compound & symmetry & case & method & remark & surface energy per unit area [J m⁻²] \\
\hline
Mg3PtAu2 (110) & P4/mmm, #123 & d_slab = 6.7 Å & r²SCAN & - & 1.03 \\
WMoSi2 (110) & P4mm, #99 & d_slab = 8.9 Å & GGA-PBEsol & - & 2.49 \\
MoPAs & Cmc21 & (010) surface, 17.2 Å film & DFT-LDA & doubtful: it includes the strain energy of another functional's geometry & 1.38 \\
Hf2Nb3C2N3 & C2/m & (100) surface, 18.4 Å film & r²SCAN & - & 3.68 \\
corundum-type vanadium sesquioxide (11-20) & R-3c, #167 & d_slab = 7.2 Å & HSE & doubtful: it includes the strain energy of another functional's geometry & 1.57 \\
MoRuGe & P-6m2 & (11-20) surface, 6.3 Å film & r²SCAN & - & 2.28 \\
ThCd2 & P6/mmm & (11-20) surface, 10.0 Å film & r²SCAN+D3(BJ)-ATM & - & 1.15 \\
AgInTe2 (silver indium telluride) & Pna2_1, #33 & (010)-oriented surface, d_slab = 9.1 Å & HSE & - & 0.22 \\